Calculated properties

compound & case & method & remark & result \\
\hline
interstitial N2 molecule in amorphous In-Ga-Zn oxide (In:Ga:Zn = 1:2:1) & next to a cavity, relaxed structure at charge 0: N2 molecule bound to In through one N at 2.50 Å, other N not metal-bound, E_F at CBM, vs. N2(g) & HISS & a learned potential made the glass; not checked against measurements; without dispersion; one site in one model & energy of formation for charge state 0 0.60 eV \\
clean strained-Si (001) surface (2×1, +3.0% in-plane strain) & reaction 2 As (top layer) → As2(g) + a dimer vacancy (desorption of a group V dimer) at the two atoms of one dimer (bare As and bare As), 2.51 nm² surface cell & rev-vdW-DF2//r2SCAN+rVV10 & not checked against measurements & net reaction energy to the desorbed, separated products 4.86 eV \\
interstitial H near the interface of amorphous HfO2 on amorphous In3GaZn2O8 & 6.2 Å into the amorphous HfO2 from interface 2, bonded to 1 O at charge +1, bonded to 3 Hf at charge -1 & TASK & one site in one model; shallow levels aren't counted & equilibrium charge state over the entire bandgap of amorphous In3GaZn2O8 1 e \\
gas-phase dissociative ionization e⁻ + IrCp(cod) → Ir(cod) + Cp⁺ + 2 e⁻ & cod: 1,5-cyclooctadiene & PBE0-D3(BJ)//ωB97X-D3(BJ) & not checked against measurements & 0 K thermochemical threshold energy 13.17 eV \\